DFT results

We ran r²SCAN on GeNbPt in Pnma and found that its intensity reflection coefficient at 450 nm is 49 %, its intensity reflection coefficient at 550 nm is 52 %, its intensity reflection coefficient at 633 nm is 51 % and its intensity reflection coefficient at 650 nm is 51 %. We ran r2SCAN+rVV10 on La5SSb4 in I4/m and found that its unscreened intraband plasma energy is 2.73 eV, its lowest principal unscreened plasma frequency is 2.67 eV, its lowest plasmon energy ħω_pl is 0.82 eV, its width of the transparent region above the plasmon frequency is 0.22 eV, its solar absorptance at zero transmittance is 65 % and its T_vis of a 10 nm film is 42 %.